Computed values

(101) surface of α-cristobalite SiO2 with a single-silanol density of 4.9 nm⁻², C atom (in C13H17Hf; bonded to 3 H and C; one of 2 alike) of the adsorbed product of the step O-H* + Hf(MeCp)2Me(OMe) → O-Hf(MeCp)2Me* + MeOH, coverage 0.61 × 10¹⁴ cm⁻² | PBEsol ΔSCF on r2SCAN+rVV10 geometries (remark: not checked against measurements; the product may have lower forms) | core-level C 1s binding-energy shift (relative to C bonded to 3 H and C in gaseous Hf(MeCp)2Me(OMe)): -0.37 eV